DFT results

Crystal & Space group & Functional & Result \\
\hline
NaZr2BiTe2 & R-3m & BEEF-vdW & calculated band gap 0.00 eV \\
AuPt & No. 59 & r2SCAN meta-GGA & density of states within about 0.2 eV of the Fermi level 0.888 states/eV per atom; mean Fermi velocity 3.812 10⁵ m/s; Drude plasma energy (mean over directions) 6.093 eV; resistivity times mean free path, ρλ (mean over directions) 7.749 10⁻¹⁶ Ω m² \\